Simulation summary

We ran r²SCAN+SOC on Ca6Mg3Cu11AuGa9 [C222] and found that its DOS within ~0.4 eV of E$_{F}$ is 0.441 states/eV per atom.
When a neutral Se-on-As antisite in Sc8As3Te3Se [R-3m] (30-atom cell) is calculated with PBEsol, the DOS within ~0.4 eV of E$_{F}$ is 0.545 states/eV per atom.
When substitutional Al on the Ti site ($\mathrm{Al_{Ti}}$) in CdI2-type TiTe$_{2}$ (1 out of 9) is calculated with HSE06+D3(BJ), the DOS within ~0.4 eV of E$_{F}$ is 0.224 states/eV per atom.
When La3MnFeSb3O14 [R-3m] is calculated with r²SCAN, the DOS within ~0.4 eV of E$_{F}$ is 0.134 states/eV per atom, the spin polarization ratio near the Fermi energy is -95.13 %, the largest local spin magnetic moment μ$_{spin}$ is 4.524 Bohr magnetons and the mixing energy relative to La$_{3}$Mn$_{2}$Sb$_{3}$O$_{14}$ and La$_{3}$Fe$_{2}$Sb$_{3}$O$_{14}$ in the R$\bar{3}$m structure is 15.11 meV atom⁻¹.
We ran PBEsol on a neutral Li interstitial ($\mathrm{Li_{i}}$) in scandium iron sulfide (Sc$_{2}$FeS$_{4}$) [I4$_{1}$/amd] (28-atom host supercell) and found that its DOS within ~0.4 eV of E$_{F}$ is 0.373 states/eV per atom, its spin polarization ratio near the Fermi energy is -94.67 %, its net spin magnetization integrated over the cell is 15 Bohr magnetons and its largest local spin magnetic moment μ$_{spin}$ is 3.176 Bohr magnetons.
When substitutional Ta on the Ru site ($\mathrm{Ta_{Ru}}$) in ruthenium boride (Ru$_{2}$B$_{3}$) [P6$_{3}$/mmc] (1 out of 16) is calculated with LDA, the DOS within ~0.4 eV of E$_{F}$ is 0.241 states/eV per atom.
We ran LDA on Se substituting for O (4-fold site) in T′-La2CuO4 [I4/mmm] (1 in 20) and found that its DOS within ~0.4 eV of E$_{F}$ is 0.301 states/eV per atom.
We ran HSE06 on substitutional Hf on the Nb site ($\mathrm{Hf_{Nb}}$) in Nb-Fe-Rh compound NbFe$_{4}$Rh [F$\bar{4}$3m] (1 out of 4) and found that its DOS within ~0.4 eV of E$_{F}$ is 0.507 states/eV per atom, its spin polarization ratio near the Fermi energy is -31.57 %, its net spin magnetization integrated over the cell is 47.22 Bohr magnetons and its largest local spin magnetic moment μ$_{spin}$ is 3.171 Bohr magnetons.
We ran HSE06 on Au substituting for Si in 1T-SiTe2 [P-3m1] (11.1% Au) and found that its DOS within ~0.4 eV of E$_{F}$ is 0.301 states/eV per atom.
When yttrium iridium silicide (Y$_{2}$Ir$_{3}$Si$_{5}$) [C2/c] is calculated with optB88-vdW, the DOS within ~0.4 eV of E$_{F}$ is 0.361 states/eV per atom.
We ran PBEsol on hafnium niobium carbide (HfNb$_{3}$C$_{4}$) [Cmmm] and found that its DOS within ~0.4 eV of E$_{F}$ is 0.331 states/eV per atom.
When calcium lanthanum selenide (Ca$_{3}$La$_{5}$Se$_{8}$) [R$\bar{3}$m] is calculated with HSE06, the DOS within ~0.4 eV of E$_{F}$ is 0.359 states/eV per atom.
When gallium sulfide (Ga$_{3}$S$_{4}$) [I4$_{1}$/amd] is calculated with HSE06, the DOS within ~0.4 eV of E$_{F}$ is 0.232 states/eV per atom.
When manganese iridium cobalt silicide (MnIrCoSi) [Imm2] is calculated with PBEsol, the DOS within ~0.4 eV of E$_{F}$ is 0.382 states/eV per atom, the spin polarization ratio near the Fermi energy is 36.96 %, the G$_{VRH}$ is 86.65 GPa, the Young's modulus (Voigt–Reuss–Hill average) is 233.5 GPa, the largest local spin magnetic moment μ$_{spin}$ is 3.255 Bohr magnetons and the Poisson's ratio from the Hill-averaged bulk and shear moduli is 0.347.
We ran r²SCAN on substitutional Sc on the Nb site ($\mathrm{Sc_{Nb}}$) in 2H-NbSe$_{2}$ [P6$_{3}$/mmc] (dopant: Sc, 25%) and found that its DOS within ~0.4 eV of E$_{F}$ is 0.749 states/eV per atom.
When substitutional O on the P site ($\mathrm{O_{P}}$) in barium copper phosphide (BaCu$_{2}$P$_{4}$) [Fddd] (1 out of 24) is calculated with r²SCAN, the DOS within ~0.4 eV of E$_{F}$ is 0.163 states/eV per atom.
When substitutional Au on the Pt site ($\mathrm{Au_{Pt}}$) in Cr3Si-type Ti$_{3}$Pt (1 out of 8) is calculated with HSE06, the DOS within ~0.4 eV of E$_{F}$ is 0.833 states/eV per atom.
When Hg substituting for Zn in PtCu6Zn [P4/mmm] (1 in 4) is calculated with HISS, the DOS within ~0.4 eV of E$_{F}$ is 0.212 states/eV per atom.
When substitutional Mn on the Cr site ($\mathrm{Mn_{Cr}}$) (site 1 of 2) in chromium carbide (Cr$_{3}$C$_{2}$) [Cmcm] (1 out of 18) is calculated with HSE03+SOC, the DOS within ~0.4 eV of E$_{F}$ is 0.572 states/eV per atom.
We ran r²SCAN+rVV10 on SnPtS$_{2}$Te$_{2}$ [Imm2] and found that its DOS within ~0.4 eV of E$_{F}$ is 0.190 states/eV per atom.
We ran PBEsol on substitutional Ni on the Ga site ($\mathrm{Ni_{Ga}}$) in D019 Fe$_{3}$Ga [P6$_{3}$/mmc] (1 out of 6) and found that its DOS within ~0.4 eV of E$_{F}$ is 1.024 states/eV per atom, its spin polarization ratio near the Fermi energy is 11.43 %, its net spin magnetization integrated over the cell is 34.37 Bohr magnetons and its largest local spin magnetic moment μ$_{spin}$ is 2.002 Bohr magnetons.
When neutral antisite Ga on the vanadium sublattice ($\mathrm{Ga_{V}}$) in V-Cu-Ga compound VCuGa$_{2}$ [P4/mmm] (32-atom host supercell) is calculated with WC, the DOS within ~0.4 eV of E$_{F}$ is 0.491 states/eV per atom.
When substitutional Ge on the Si site ($\mathrm{Ge_{Si}}$) in vanadium tungsten silicide (V$_{2}$WSi$_{2}$) [P4/mbm] (1 out of 12) is calculated with HISS, the DOS within ~0.4 eV of E$_{F}$ is 0.401 states/eV per atom.
We ran HSE06 on a neutral vacant Ag site ($\mathrm{Va_{Ag}}$) in Ca-Ag-Zn compound CaAg$_{2}$Zn$_{2}$ [I4/mmm] (25-atom host supercell) and found that its DOS within ~0.4 eV of E$_{F}$ is 0.382 states/eV per atom.